First-principles data

Crystal	System	Functional	Remark	Segregation energy from its most stable site in bulk Cu (negative if bound) (most stable site) [eV]
C at the Σ17 (410)[001] symmetric tilt grain boundary in fcc Cu	1.26 solute atoms per nm²	GGA-PBEsol	the same calculation in r2SCAN missed its lab check	-0.98